First-principles data

We ran LAK on r2SCAN+rVV10 geometries on 2H-WS2 (P63/mmc) with a substitutional I_S density of 3.7×10²⁰ cm⁻³ (1% of the S sublattice) (bulk layered material, ordered neutral dopants, lattice constants fixed at pristine r2SCAN+rVV10 values, SOC neglected) (remark: not checked against measurements; its carriers are neither clearly free nor bound; the conduction band edge is ill-defined) and found that its doping-induced shift of the lowest majority-spin CBM sublevel is -0.158 eV, its spectral weight (lowest level of the split CB edge, majority spin) is 48 %, its dopant-induced energy shift of the second-lowest level arising from conduction-band-edge splitting in the majority-spin channel is 0.020 eV, its spectral weight of the second-lowest level into which the conduction band edge splits, majority spin is 29 %, its energy shift with doping of the third-lowest level split from the conduction band edge (majority spin) is 0.077 eV and its percentage spectral weight of the third-lowest split CBM level, majority-spin channel is 15 %.
When Ge-doped InSb (F-43m, 4.5×10²⁰ cm⁻³, 3.12% of In sites substituted) (ordered neutral dopants, r2SCAN+rVV10 lattice parameters of the pristine host, spin-orbit coupling neglected) is calculated with r²SCAN (remark: not checked against measurements; the doped cell's gap is inverted), the doping-induced shift of the lowest level of the split conduction band edge is -0.228 eV, the fraction of conduction-band-edge spectral weight in the lowest of the split levels is 78 %, the conduction band edge shift ΔEc on doping (second-lowest split level) is 0.391 eV and the fraction of conduction-band-edge spectral weight in the second lowest of the split levels is 18 %.
When N-doped InP (F-43m, 6.1×10²⁰ cm⁻³, 3.12% of P sites substituted) (ordered neutral dopants, r2SCAN+rVV10 lattice parameters of the pristine host, spin-orbit coupling neglected) is calculated with HSE06 on r2SCAN geometries (remark: not checked against measurements), the doping-induced shift of the lowest level of the split conduction band edge is -0.380 eV, the fraction of conduction-band-edge spectral weight in the lowest of the split levels is 75 %, the conduction band edge shift ΔEc on doping (second-lowest split level) is 0.567 eV and the fraction of conduction-band-edge spectral weight in the second lowest of the split levels is 19 %.
When 2H-MoS2 (P63/mmc) with a substitutional Zr_Mo density of 7.7×10²⁰ cm⁻³ (4.17% of the Mo sublattice) (bulk layered material, ordered neutral dopants, lattice constants fixed at pristine r2SCAN+rVV10 values, SOC neglected) is calculated with TASK on r2SCAN+rVV10 geometries (remark: not checked against measurements; its carriers just fill a band of the ordered array, and might be free in a random alloy), the doping-induced shift of the lowest level of the split conduction band edge is -0.042 eV, the fraction of conduction-band-edge spectral weight in the lowest of the split levels is 21 %, the conduction band edge shift ΔEc on doping (second-lowest split level) is 0.051 eV and the fraction of conduction-band-edge spectral weight in the second lowest of the split levels is 71 %.
We ran HSE06 on r2SCAN geometries on 3C-SiC (F-43m) containing 1.5×10²¹ cm⁻³ of substitutional Ti_C (3.12% of the C sublattice) (periodic impurity array (q = 0), undoped r2SCAN latt. params., site sym. 3m, w/o SOC) (remark: not checked against measurements; the conduction band edge is ill-defined) and found that its doping-induced shift of the lowest level of the split conduction band edge is -1.154 eV, its fraction of conduction-band-edge spectral weight in the lowest of the split levels is 7 %, its conduction band edge shift ΔEc on doping (second-lowest split level) is -0.796 eV, its fraction of conduction-band-edge spectral weight in the second lowest of the split levels is 18 %, its dopant-induced energy shift of the third-lowest level arising from conduction-band-edge splitting is 0.171 eV and its spectral weight of the third-lowest split conduction-band-edge level is 56 %.
When heavily lead-doped 4H-SiC (P6_3mc) with 1.56% silicon-site substitution (7.6×10²⁰ cm⁻³) (periodic neutral impurity centers of 3m symmetry, hexagonal site with a first shell of 4 C, pristine r2SCAN lattice vectors, non-SOC calculation) is calculated with LAK on r2SCAN geometries (remark: not checked against measurements; another form is close in energy, and other methods may prefer it), the doping-induced shift of the lowest level of the split conduction band edge is -0.018 eV, the fraction of conduction-band-edge spectral weight in the lowest of the split levels is 30 %, the conduction band edge shift ΔEc on doping (second-lowest split level) is 0.027 eV and the fraction of conduction-band-edge spectral weight in the second lowest of the split levels is 63 %.
We ran TASK on r2SCAN+rVV10 geometries on 2H-MoS2 (P63/mmc) with a substitutional I_S density of 7.7×10²⁰ cm⁻³ (2.08% of the S sublattice) (bulk layered material, ordered neutral dopants, lattice constants fixed at pristine r2SCAN+rVV10 values, SOC neglected) (remark: not checked against measurements; its carriers are neither clearly free nor bound; the conduction band edge is ill-defined) and found that its doping-induced shift of the lowest majority-spin CBM sublevel is -0.348 eV, its spectral weight (lowest level of the split CB edge, majority spin) is 20 %, its dopant-induced energy shift of the second-lowest level arising from conduction-band-edge splitting in the majority-spin channel is -0.037 eV and its spectral weight of the second-lowest level into which the conduction band edge splits, majority spin is 71 %.
When 2H-MoSe2 (P63/mmc) with Ru on 4.17% of the Mo sites (6.7×10²⁰ cm⁻³) (bulk layered crystal, periodic array of neutral dopants, at the undoped r2SCAN+rVV10 lattice, site symmetry mm2, no spin-orbit coupling) is calculated with HSE06 on r2SCAN+rVV10 geometries (remark: not checked against measurements; another form is close in energy, and other methods may prefer it; the conduction band edge is ill-defined), the doping-induced shift of the lowest level of the split conduction band edge is -0.189 eV, the fraction of conduction-band-edge spectral weight in the lowest of the split levels is 18 %, the conduction band edge shift ΔEc on doping (second-lowest split level) is -0.078 eV, the fraction of conduction-band-edge spectral weight in the second lowest of the split levels is 20 %, the dopant-induced energy shift of the third-lowest level arising from conduction-band-edge splitting is 0.008 eV and the spectral weight of the third-lowest split conduction-band-edge level is 40 %.
We ran LAK on r2SCAN geometries on ZnO (space group P63mc) doped with 2.6×10²¹ cm⁻³ Pb (6.25% of the Zn sublattice) (periodically repeated neutral dopants, lattice constants fixed at the undoped r2SCAN values, no SOC) (remark: not checked against measurements; the conduction band edge is ill-defined) and found that its doping-induced shift of the lowest level of the split conduction band edge is -1.715 eV, its fraction of conduction-band-edge spectral weight in the lowest of the split levels is 8 %, its conduction band edge shift ΔEc on doping (second-lowest split level) is -1.430 eV, its fraction of conduction-band-edge spectral weight in the second lowest of the split levels is 34 %, its dopant-induced energy shift of the third-lowest level arising from conduction-band-edge splitting is 0.923 eV and its spectral weight of the third-lowest split conduction-band-edge level is 50 %.
We ran LAK on r2SCAN geometries on S-doped AlAs (F-43m, 6.8×10²⁰ cm⁻³, 3.12% of As sites substituted) (periodically repeated neutral dopants, lattice constants fixed at the undoped r2SCAN values, no SOC) (remark: not checked against measurements) and found that its doping-induced shift of the lowest level of the split conduction band edge is -0.102 eV, its fraction of conduction-band-edge spectral weight in the lowest of the split levels is 30 %, its conduction band edge shift ΔEc on doping (second-lowest split level) is -0.018 eV and its fraction of conduction-band-edge spectral weight in the second lowest of the split levels is 66 %.
We ran r²SCAN on wurtzite CdSe (P63mc) with In on 6.25% of the Cd sites (1.1×10²¹ cm⁻³) (periodic array of neutral dopants, at the undoped r2SCAN+rVV10 lattice, no spin-orbit coupling) (remark: not checked against measurements) and found that its doping-induced shift of the lowest level of the split conduction band edge is -0.212 eV, its fraction of conduction-band-edge spectral weight in the lowest of the split levels is 92 %, its conduction band edge shift ΔEc on doping (second-lowest split level) is 0.936 eV and its fraction of conduction-band-edge spectral weight in the second lowest of the split levels is 7 %.
We ran LAK on r2SCAN geometries on the 4H polytype of SiC (P6₃mc) with sulfur substituted for 2.78% of its silicon atoms (1.3×10²¹ dopants per cm³) (ordered neutral dopant array, h-type site with 4 carbon neighbours, undoped r2SCAN cell, mirror (m) site symmetry, no spin-orbit coupling) (remark: not checked against measurements; another form is close in energy, and other methods may prefer it) and found that its doping-induced shift of the lowest level of the split conduction band edge is -1.587 eV, its fraction of conduction-band-edge spectral weight in the lowest of the split levels is 9 %, its conduction band edge shift ΔEc on doping (second-lowest split level) is -0.101 eV, its fraction of conduction-band-edge spectral weight in the second lowest of the split levels is 13 %, its dopant-induced energy shift of the third-lowest level arising from conduction-band-edge splitting is -0.002 eV and its spectral weight of the third-lowest split conduction-band-edge level is 51 %.
We ran LAK on r2SCAN+rVV10 geometries on 2H-WSe2 (P63/mmc) with 6.25% of the Se atoms replaced by Cl (2.0×10²¹ cm⁻³) (bulk layered material, ordered neutral dopants, lattice constants fixed at pristine r2SCAN+rVV10 values, SOC neglected) (remark: not checked against measurements) and found that its doping-induced shift of the lowest majority-spin CBM sublevel is -0.674 eV, its spectral weight (lowest level of the split CB edge, majority spin) is 15 %, its dopant-induced energy shift of the second-lowest level arising from conduction-band-edge splitting in the majority-spin channel is -0.210 eV, its spectral weight of the second-lowest level into which the conduction band edge splits, majority spin is 58 %, its energy shift with doping of the third-lowest level split from the conduction band edge (majority spin) is 0.201 eV and its percentage spectral weight of the third-lowest split CBM level, majority-spin channel is 17 %.
When β-Ga2O3 (C2/m) with Se on 4.17% of the Ga sites (1.6×10²¹ cm⁻³) (periodic array of neutral dopants, site beside 4 O, at the undoped r2SCAN lattice, site symmetry m, no spin-orbit coupling) is calculated with TASK on r2SCAN geometries (remark: not checked against measurements; another form is close in energy, and other methods may prefer it), the ΔE on doping of the lowest split CBM level (minority spin) is -3.226 eV, the spectral weight of the lowest level of the split conduction band edge (minority spin) is 11 %, the ΔE on doping, 2nd-lowest split CBM level (minority spin) is 0.260 eV and the minority-spin spectral weight of the second-lowest level of the split conduction band edge is 86 %.
We ran TASK on r2SCAN geometries on Ge-substituted AlSb (F-43m, Al-site dopant fraction 6.25%, dopant concentration 1.1×10²¹ cm⁻³) (ordered neutral dopants, r2SCAN+rVV10 lattice parameters of the pristine host, spin-orbit coupling neglected) (remark: not checked against measurements) and found that its ΔE on doping of the lowest split CBM level (minority spin) is -0.541 eV, its spectral weight of the lowest level of the split conduction band edge (minority spin) is 16 %, its ΔE on doping, 2nd-lowest split CBM level (minority spin) is 0.040 eV and its minority-spin spectral weight of the second-lowest level of the split conduction band edge is 80 %.
We ran TASK on r2SCAN geometries on 4H-SiC (P63mc) with S on 2.78% of the C sites (1.3×10²¹ cm⁻³) (periodic array of neutral dopants, site beside 4 Si (hexagonal), at the undoped r2SCAN lattice, site symmetry m, no spin-orbit coupling) (remark: not checked against measurements; another form is close in energy, and other methods may prefer it; the conduction band edge is ill-defined) and found that its doping-induced shift of the lowest level of the split conduction band edge is -0.842 eV, its fraction of conduction-band-edge spectral weight in the lowest of the split levels is 33 %, its conduction band edge shift ΔEc on doping (second-lowest split level) is -0.031 eV, its fraction of conduction-band-edge spectral weight in the second lowest of the split levels is 46 %, its dopant-induced energy shift of the third-lowest level arising from conduction-band-edge splitting is 0.459 eV and its spectral weight of the third-lowest split conduction-band-edge level is 15 %.